- BaCo2N2 (space group I4/mcm): HISS+SOC average DOS within approximately ±0.2 eV of the Fermi level 0.068 states/eV per atom